DFT results

crystal	space group	method	result
Cs₂LiTlF₆	P-3m1, No. 164	r2SCAN meta-GGA	minimum optical vibrational frequency 46 cm⁻¹; wavenumber of the lowest infrared-active vibration 51 cm⁻¹; width of the negative-permittivity region between 30 and 330 cm⁻¹ 0 cm⁻¹
ZrBr4	P21/c	r²SCAN+rVV10	minimum optical vibrational frequency 30 cm⁻¹; highest Γ-point phonon frequency including LO–TO splitting 324 cm⁻¹
matlockite-type PbIF	-	r²SCAN+rVV10	minimum optical vibrational frequency 41 cm⁻¹; maximum phonon frequency ω_max 334 cm⁻¹
rock-salt TlCl	Fm-3m, No. 225	r²SCAN+rVV10	minimum optical vibrational frequency 85 cm⁻¹; highest Γ-point phonon frequency including LO–TO splitting 167 cm⁻¹
WOBr₄	I4, No. 79	r²SCAN+rVV10	minimum optical vibrational frequency 63 cm⁻¹; highest Γ-point phonon frequency including LO–TO splitting 841 cm⁻¹
TlScTe₂	R-3m, No. 166	r²SCAN+rVV10	minimum optical vibrational frequency 46 cm⁻¹; highest Γ-point phonon frequency including LO–TO splitting 252 cm⁻¹
RbCdSbTe3	Cmc21	r²SCAN+rVV10	minimum optical vibrational frequency -20 cm⁻¹; highest Γ-point phonon frequency including LO–TO splitting 170 cm⁻¹
ScI₃Cl₂	C2/c, No. 15	r²SCAN+rVV10	minimum optical vibrational frequency 25 cm⁻¹; highest Γ-point phonon frequency including LO–TO splitting 356 cm⁻¹